Simulation summary

intermetallic Sr3CaAl8 (P3m1), Ga_{Al} defect (site 1 of 4), on 1 of 24 sublattice sites | optB86b-vdW | DOS within ~0.4 eV of EF 0.496 states/eV per atom
intermetallic MgPtPd2 (P4/mmm) | DFT (r2SCAN) | DOS within ~0.4 eV of EF 0.778 states/eV per atom
zirconium gold tin carbide (Zr4AuSnC2) (P-6m2), Pt_{Au} defect, on 1 of 4 sublattice sites | r²SCAN+SOC | DOS within ~0.4 eV of EF 0.483 states/eV per atom
Hf2Zr2N3 (Cm), S substituting for N (site 3 of 6), 1 in 18 | DFT (r2SCAN) | DOS within ~0.4 eV of EF 0.415 states/eV per atom
copper tin telluride (Cu2SnTe3) (Cm), Ir_{Sn} defect, on 1 of 5 sublattice sites | vdW-DF2 | DOS within ~0.4 eV of EF 0.313 states/eV per atom
Hf3ZrN4 (P-6m2), S substituting for N (next to 6 Hf), 1 in 16 | SCAN | DOS within ~0.4 eV of EF 0.251 states/eV per atom
CuI3 (P-1), neutral I vacancy (site 3 of 3), 32-atom cell | DFT (r2SCAN) | DOS within ~0.4 eV of EF 0.632 states/eV per atom
hafnium niobium telluride (HfNbTe4) (P-3m1), neutral V_{Nb} defect, 24-atom simulation cell | r²SCAN+rVV10 | DOS within ~0.4 eV of EF 0.430 states/eV per atom
intermetallic TiMoPd6 (Pmm2), neutral Mo_{Ti} defect, 32-atom simulation cell | hybrid DFT (HSE06) | DOS within ~0.4 eV of EF 0.511 states/eV per atom
intermetallic PdAu2Cu4Sn5 (P3m1), neutral Sn_{Cu} defect (site 1 of 4), 36-atom simulation cell | hybrid DFT (HSE06) | DOS within ~0.4 eV of EF 0.330 states/eV per atom
intermetallic La2YSc (Cm) | OFR2 | DOS within ~0.4 eV of EF 1.452 states/eV per atom
zirconium iridium telluride (Zr6IrTe2) (P31m), neutral Ir_{Te} defect, 27-atom simulation cell | vdW-DF-cx | DOS within ~0.4 eV of EF 0.862 states/eV per atom
Al5N4As (Cm), Sn_{Al} defect (next to 4 N), on 1 of 15 sublattice sites | DFT (LDA) | DOS within ~0.4 eV of EF 0.087 states/eV per atom
Ba4Cu3O6Se (Im-3m), neutral Ar_{i} defect, 28-atom simulation cell | hybrid DFT (HSE06) | DOS within ~0.4 eV of EF 0.108 states/eV per atom
intermetallic Ir3Pt (P4/mmm) | DFT (r2SCAN) | DOS within ~0.4 eV of EF 1.017 states/eV per atom
intermetallic CaY3Ag4 (P4/mmm), neutral V_{Ca} defect, 32-atom simulation cell | r²SCAN+SOC | DOS within ~0.4 eV of EF 0.717 states/eV per atom
nickel indium phosphide (Ni5InP) (P4/mmm), neutral V_{In} defect, 28-atom simulation cell | DFT (r2SCAN) | DOS within ~0.4 eV of EF 0.877 states/eV per atom
V2W2CN3 (Fmm2), neutral Vac_{W} defect, 24-atom simulation cell | DFT-PBEsol | DOS within ~0.4 eV of EF 0.336 states/eV per atom | spin polarisation near the Fermi level 2.13 % | net μ_spin per cell 0.363 Bohr magnetons | maximum atom-resolved spin moment 0.111 Bohr magnetons
intermetallic RuPd7Pt (Imm2) | DFT-PBEsol (remark: doubtful) | DOS within ~0.4 eV of EF 1.460 states/eV per atom | maximum atom-resolved spin moment 1.403 Bohr magnetons | excess enthalpy over a mechanical mixture of I4/mmm RuPt8 and I4/mmm RuPd8 -5.776 meV atom⁻¹
europium copper antimonide (EuCuSb) (P63/mmc), Pb_{Sb} defect, on 1 of 8 sublattice sites | PBEsol+SOC (remark: doubtful) | DOS within ~0.4 eV of EF 2.014 states/eV per atom
Ba3Ir4In4 (I-42m), neutral N interstitial, 33-atom cell | r²SCAN+SOC | DOS within ~0.4 eV of EF 0.605 states/eV per atom
intermetallic TaMo5 (C2/m) | r²SCAN+SOC | DOS within ~0.4 eV of EF 0.506 states/eV per atom
Mn2IrRhCo2Al2 (P-4m2) | DFT-PBEsol | DOS within ~0.4 eV of EF 0.603 states/eV per atom | spin polarisation near the Fermi level 76.87 % | maximum atom-resolved spin moment 2.941 Bohr magnetons
yttrium scandium oxide (YSc2O4) (Cmcm), P_{O} defect (next to 2 Sc and 2 Y), on 1 of 24 sublattice sites | DFT-PBEsol | DOS within ~0.4 eV of EF 0.200 states/eV per atom